Simulation summary

| Crystal | Space group | Method | E_inv (r2SCAN, negative for inverted bands) [eV] |
|---|---|---|---|
| MgBaGe | P4/nmm, #129 | r2SCAN with spin-orbit coupling | -0.41 |